As1 Ca1 [#189], (10-10) face, d$_{slab}$ = 11.3 Å / LDA / density of states within about 0.2 eV of the Fermi energy: 0.256 states/eV per atom
Ag1 In5 La6, film, in (010) orientation,, slab thickness ca. 8 Å, Miller indices {110} referred to the underlying cubic lattice / rMS-RPBEl / density of states within about 0.2 eV of the Fermi energy: 1.130 states/eV per atom
Au1 Cu1 Ge2 Sr1 [#119] / r2SCAN / density of states within about 0.2 eV of the Fermi energy: 0.308 states/eV per atom
Ag1 F4 Mg1 [#14], (001) face, d$_{slab}$ = 8.1 Å / LDA / density of states within about 0.2 eV of the Fermi energy: 0.717 states/eV per atom
TbScGe [I4/mmm], (001) surface, 7.7 Å film / PBEsol (remark: doubtful) / density of states within about 0.2 eV of the Fermi energy: 3.162 states/eV per atom / spin polarisation near the Fermi level: -66.78 %
Bi1 Ge1 Pt2 [#57], (010) face, d$_{slab}$ = 7.3 Å / PBEsol / density of states within about 0.2 eV of the Fermi energy: 0.362 states/eV per atom
PdTe5 [P2/m], (100) surface, 15.3 Å film / r2SCAN / density of states within about 0.2 eV of the Fermi energy: 0.500 states/eV per atom
C3 Hf1 Ti2 [#139], (100) face, d$_{slab}$ = 9.4 Å / HSEsol / density of states within about 0.2 eV of the Fermi energy: 0.229 states/eV per atom
Cu1 Hf1 Pt2 [#59], (100) face, d$_{slab}$ = 9.1 Å / LDA / density of states within about 0.2 eV of the Fermi energy: 0.373 states/eV per atom
Rh2AgZn3 [P4/mmm] / r2SCAN / density of states within about 0.2 eV of the Fermi energy: 0.242 states/eV per atom
Ag4 Cu1 In1 [#123] / HISS / density of states within about 0.2 eV of the Fermi energy: 0.254 states/eV per atom
RuNi2Cu2 [R-3m], (10-11) surface, 6.6 Å film / PBEsol / density of states within about 0.2 eV of the Fermi energy: 1.275 states/eV per atom
Fe1 Sb2 [#58], (001) face, d$_{slab}$ = 4.7 Å / PBEsol (remark: doubtful: the average over energy may be far from the value at the Fermi level itself, and can even change the other way) / density of states within about 0.2 eV of the Fermi energy: 0.760 states/eV per atom
Nb1 Te2 [#187], freestanding sheet, 3-layer-thick film / v2-sregTM / density of states within about 0.2 eV of the Fermi energy: 0.981 states/eV per atom
Au2AgAl [P4/mmm], (110) surface, 8.7 Å film / HSE06 (remark: doubtful) / density of states within about 0.2 eV of the Fermi energy: 0.285 states/eV per atom
Co1 Cu2 Ni1 [#166], (11-20) face, d$_{slab}$ = 3.7 Å / HSE06 (remark: doubtful: the cells may be in different spin or electronic states, so their differences needn't come from the stated change) / density of states within about 0.2 eV of the Fermi energy: 0.238 states/eV per atom / spin polarisation near the Fermi level: 7.82 % / largest local magnetic moment (spin contribution): 2.272 μ_B